First-principles data

Compound & Theory & Remark & Result \\
\hline
one In atom on free-standing monolayer 1H-MoS2 with one S vacancy in the upper face & rev-vdW-DF2 on r2SCAN+rVV10 geometries & not checked against measurements & penetration barrier from above, relative to the landing site 6.75 eV; out-of-plane diffusion barrier across the sheet from the bottom side, from the landing site 6.28 eV \\
Fe adatom on a free-standing 1T-SnS$_2$ monolayer containing a single top-layer S vacancy & RPBE on r2SCAN+rVV10 geometries & not checked against measurements & penetration barrier from above, relative to the landing site 0.68 eV; out-of-plane diffusion barrier across the sheet from the bottom side, from the landing site 1.57 eV; out-of-plane migration barrier through the layer, starting at the deepest site 1.90 eV \\
one Mo atom on free-standing pristine monolayer GaSe & r2SCAN+rVV10 & not checked against measurements; the top is a crossing of two electronic states; a trap on the path costs more to leave; assumes that the spin changes freely & through-sheet diffusion barrier from where the atom lands 0.42 eV \\
single Ru atom on suspended monolayer h-BN with a B monovacancy, 6% biaxial tension applied & rev-vdW-DF2 on r2SCAN+rVV10 geometries & not checked against measurements; leaving the opening costs more & through-sheet diffusion barrier from where the atom lands 0.59 eV \\
isolated Zr atom on a suspended pristine 1T-SnS$_2$ monolayer & HSE06+rVV10 on r2SCAN+rVV10 geometries & not checked against measurements; a trap on the path costs more to leave; assumes that the spin changes freely & through-sheet diffusion barrier from where the atom lands 1.14 eV \\
Ta/1H-MoTe$_2$ monolayer with one upper-face Te monovacancy (one Ta atom, no substrate) & HSE06+rVV10 on r2SCAN+rVV10 geometries & not checked against measurements; leaving the opening costs more & penetration barrier from above, relative to the landing site 1.55 eV; out-of-plane diffusion barrier across the sheet from the bottom side, from the landing site 1.80 eV \\
one Ta atom on free-standing monolayer 1H-MoSe2 with two Se vacancies, one in each face and as close as they can be & RPBE on r2SCAN+rVV10 geometries & not checked against measurements; leaving the opening costs more & through-sheet diffusion barrier from where the atom lands 2.10 eV \\
isolated Re atom on a suspended pristine InSe monolayer & r2SCAN+rVV10 & not checked against measurements; may not be converged; a trap on the path costs more to leave & through-sheet diffusion barrier from where the atom lands 0.17 eV \\
one Y atom on free-standing graphene with a six-atom hole (one ring) whose 6 rim atoms are replaced by O & r2SCAN+rVV10 & not checked against measurements; the atom falls into the opening, which then holds it; leaving the opening costs more & through-sheet diffusion barrier from where the atom lands 0.00 eV \\
one Bi atom on suspended single-layer 1H-MoS$_2$ with one O substituting for S on the upper side & HSE06+rVV10 on r2SCAN+rVV10 geometries & not checked against measurements; assumes that the spin changes freely & penetration barrier from above, relative to the landing site 6.61 eV; out-of-plane diffusion barrier across the sheet from the bottom side, from the landing site 6.47 eV \\
single Cd atom on freestanding graphene with a double vacancy & r2SCAN+rVV10 & not checked against measurements; a trap on the path costs more to leave & through-sheet diffusion barrier from where the atom lands 0.90 eV \\
one W atom on free-standing monolayer 1H-WSe2 with one W vacancy & r2SCAN+rVV10 & not checked against measurements; the atom falls into the opening, which then holds it; leaving the opening costs more & penetration barrier from above, relative to the landing site 0.00 eV; out-of-plane diffusion barrier across the sheet from the bottom side, from the landing site 0.00 eV \\
isolated Al atom on substrate-free single-layer h-BN with a 21.8° misorientation tilt boundary of pentagons and heptagons having homonuclear B-B bonds & rev-vdW-DF2 on r2SCAN+rVV10 geometries & not checked against measurements & penetration barrier from above, relative to the landing site 3.25 eV; out-of-plane diffusion barrier across the sheet from the bottom side, from the landing site 3.00 eV \\
lone Ru atom on a free-standing graphene sheet with a 555777-type double vacancy & rev-vdW-DF2 on r2SCAN+rVV10 geometries & not checked against measurements & through-sheet diffusion barrier from where the atom lands 2.97 eV \\
one Mo atom on free-standing monolayer 1H-MoS$_2$ with one S vacancy in the top face, under 4% biaxial tensile strain & RPBE on r2SCAN+rVV10 geometries & not checked against measurements; the top is a crossing of two electronic states; a lower path may be missing; a trap on the path costs more to leave; leaving the opening costs more & penetration barrier from above, relative to the landing site 2.12 eV; out-of-plane diffusion barrier across the sheet from the bottom side, from the landing site 2.37 eV \\
one Nb atom on free-standing monolayer 1H-WS2 with one S vacancy in the upper face & r2SCAN+rVV10 & not checked against measurements; from below, a trap on the path costs more to leave & penetration barrier from above, relative to the landing site 4.73 eV; out-of-plane diffusion barrier across the sheet from the bottom side, from the landing site 1.83 eV \\
single Cu atom on free-standing monolayer 1H-MoS$_2$ with a V_MoS6 vacancy complex (one Mo and its six S neighbours missing) & r2SCAN+rVV10 & not checked against measurements; the empty opening is metastable; the atom falls into the opening, which then holds it; leaving the opening costs more & through-sheet diffusion barrier from where the atom lands 0.00 eV \\
one Ru atom on free-standing monolayer 1H-MoSe2 with a vacancy of one Mo and all its six Se neighbours & r2SCAN+rVV10 & not checked against measurements; the empty opening is metastable; a trap on the path costs more to leave; leaving the opening costs more & through-sheet diffusion barrier from where the atom lands 0.51 eV \\
one K atom on free-standing monolayer graphene with a pore from four removed atoms (one C and its three nearest neighbours) edged by 6 atoms each bearing one H & RPBE on r2SCAN+rVV10 geometries & not checked against measurements & through-sheet diffusion barrier from where the atom lands 1.45 eV \\
one titanium atom on an unsupported 1H-WSe$_2$ monolayer with two neighbouring selenium vacancies on the upper side & rev-vdW-DF2 on r2SCAN+rVV10 geometries & not checked against measurements; the top is a crossing of two electronic states & penetration barrier from above, relative to the landing site 3.45 eV; out-of-plane diffusion barrier across the sheet from the bottom side, from the landing site 0.60 eV \\
one Fe atom on free-standing monolayer h-BN with a four-atom hole (one B and its three neighbours) & r2SCAN+rVV10 & not checked against measurements; the atom falls into the opening, which then holds it; leaving the opening costs more & through-sheet diffusion barrier from where the atom lands 0.00 eV \\
1T-PtSe$_2$ monolayer, free-standing, with adjacent upper-face and lower-face Se vacancies at minimum separation and one Hf atom & rev-vdW-DF2 on r2SCAN+rVV10 geometries & not checked against measurements; a trap on the path costs more to leave & through-sheet diffusion barrier from where the atom lands 1.00 eV \\
lone In atom on a substrate-free h-BN monolayer having a single vacancy at an B site & HSE06+rVV10 on r2SCAN+rVV10 geometries & not checked against measurements; leaving the opening costs more & through-sheet diffusion barrier from where the atom lands 1.13 eV \\
one V atom on free-standing pristine monolayer 1T-HfS2 & rev-vdW-DF2 on r2SCAN+rVV10 geometries & not checked against measurements; the saddle is unconfirmed; an electronic state is unsure; assumes that the spin changes freely & through-sheet diffusion barrier from where the atom lands 2.56 eV \\
isolated Ni atom on a suspended pristine 1H-MoS$_2$ monolayer & RPBE on r2SCAN+rVV10 geometries & not checked against measurements & through-sheet diffusion barrier from where the atom lands 3.85 eV \\
one Pt atom on free-standing monolayer 1H-TaS2 with O in place of one S of the upper face & r2SCAN+rVV10 on rev-vdW-DF2 geometries & not checked against measurements; noisy, as this method makes the sheet falsely magnetic & penetration barrier from above, relative to the landing site 2.11 eV; out-of-plane diffusion barrier across the sheet from the bottom side, from the landing site 2.66 eV; out-of-plane migration barrier through the layer, starting at the deepest site 2.66 eV \\
1T-TiS$_2$ monolayer, free-standing, with adjacent upper-face and lower-face S vacancies at minimum separation and one Sb atom & r2SCAN+rVV10 & not checked against measurements; the empty opening is metastable & through-sheet diffusion barrier from where the atom lands 1.09 eV \\
1T-ZrS$_2$ monolayer, free-standing, with adjacent upper-face and lower-face S vacancies at minimum separation and one Pb atom & r2SCAN+rVV10 & not checked against measurements; may not be converged; the empty opening is metastable; assumes that the spin changes freely & through-sheet diffusion barrier from where the atom lands 1.12 eV \\
one Cs atom on free-standing graphene with a trivacancy & HSE06+rVV10 on r2SCAN+rVV10 geometries & not checked against measurements & through-sheet diffusion barrier from where the atom lands 6.08 eV \\
one Cd atom on free-standing monolayer h-BN with a four-atom hole (one N and its three neighbours) whose 6 rim atoms each carry one H & HSE06+rVV10 on r2SCAN+rVV10 geometries & not checked against measurements & through-sheet diffusion barrier from where the atom lands 2.34 eV \\
single W atom on free-standing graphene with a C monovacancy whose 3 edge atoms are substituted by N & r2SCAN+rVV10 & not checked against measurements; a trap on the path costs more to leave; leaving the opening costs more & through-sheet diffusion barrier from where the atom lands 2.37 eV \\
one Sb atom on free-standing monolayer 1H-MoSe2 with two Se vacancies, one in each face and as close as they can be & RPBE on r2SCAN+rVV10 geometries & not checked against measurements; leaving the opening costs more & through-sheet diffusion barrier from where the atom lands 2.30 eV \\